Compound  Symmetry  Case  Theory  Remark  Result
amorphous InGaZnO4 with a low mass density of 5.53 g cm⁻³  -  Ga atom (bonded to 4 O; 2.64 Å from the defect) at interstitial H (charge -1; as H on metal; nearest metals Ga at 1.6 Å, In at 2.5 Å, In at 2.5 Å, Zn at 2.6 Å and Ga at 2.6 Å)  DFT-r2SCAN  not checked against measurements; a learned potential made the glass; usually not the lowest form at this charge; without the cell's charged background, about 0.2 eV higher per unit of positive charge; with the core hole its sign may differ  Ga 1s binding energy shift in the initial-state approximation, relative to the Ga mean in the pristine film -0.29 eV; defect-induced initial-state shift in the Ga 1s binding energy of the same atom -0.51 eV
As-doped 4H-SiC (P6₃mc, 1.56% of C sites substituted, 7.6×10²⁰ cm⁻³)  -  periodic supercell, dopant charge state q = 0, h site next to 4 Si, undoped r2SCAN cell parameters, site point group 3m, SOC not included  LAK on r2SCAN geometries  the same calculation in HSE06 missed its lab check; another form is close in energy, and other methods may prefer it  m*e,opt 0.434 m0; ωp (unscreened) 1.55 eV
Al–Tc pair (neutral atoms, isolated)  -  lowest electronic state found, head-on collision, vs. center-of-mass energy  scalar-relativistic MP2  not checked against measurements  r_min(E = 1 eV) 1.783 Å; r_min(E = 3 eV) 1.675 Å; r_min(E = 30 eV) 1.262 Å; r_min(E = 100 eV) 0.995 Å; r_min(E = 300 eV) 0.747 Å; r_min(E = 1000 eV) 0.512 Å
freestanding HfO2 membrane with (101) faces and 8 cation layers, derived from the polar oIII polymorph (Pca2_1)  -  after in-plane cell relaxation, using pre-relaxation areas, no surface passivation, c as polar axis, P+ and P− faces as cut  r2SCAN+rVV10  not checked against measurements; the film left that phase as it relaxed, and what it became depends on the search; the k-mesh can miss a band edge  ionization potential of the positively poled surface 7.15 eV; E_vac − E_VBM at the negative polar surface 7.16 eV; E_vac − E_CBM at the positive polar face 2.51 eV; E_vac − E_CBM at the negative polar face 2.51 eV; calculated bandgap (counting any surface states) 4.64 eV
the reaction Rh(CH3CH(CH2)CH3)* → Rh* + CH3CH(CH2)CH3* on Al/Rh-terminated RhAl(110)  -  -  optB88-vdW//rev-vdW-DF2  this method puts whole depositions too far uphill  energy of reaction with all species adsorbed separately 0.40 eV
cubic Ni (nickel)  Fm-3m, no. 225  solute element Au at the (111)-oriented free surface, substitutional Au in the topmost Ni layer midway between close-packed steps (type B, triangular microfacet), Au–Au spacing 7.3 Å in the step direction, unreconstructed vicinal (332) with 11.3 Å terraces  DFT-PBEsol  -  perpendicular distance d⊥ above the bulk-terminated terrace 0.32 Å; minimum Au-Ni distance 2.52 Å
Sm-doped monoclinic Hf0.5Zr0.5O2 (P21/c) with Sm on 18.8% of cation sites and charge-compensating vacancies on 4.69% of O sites  -  σ = 0, single SQS configuration, Hf13Zr13Sm6O61  DFT-PBEsol  not checked against measurements; 4f levels left out  calculated bandgap (counting any defect levels) 3.71 eV
bare Ru(0001)  -  reaction Ru(dmbd)(CO)3 → Ru(dmbd)(CO)3* (between the inhibitors; Ru(dmbd)(CO)3 = tricarbonyl(2,3-dimethylbutadiene)ruthenium) at a full inhibitor layer of aniline (bound by aniline → C6H6N* + ½ H2; 1.9 per nm²), 1.57 nm² cell, gas at 10 Pa  transition-state theory on optB88-vdW//r2SCAN+rVV10  not checked against measurements; from a constrained structure, not a true saddle; the top may be a constrained point on the way into the layer; with estimated vibrations  log k (base 10, k in s⁻¹) for the surface reaction from the adsorbed state at 250 °C 7.6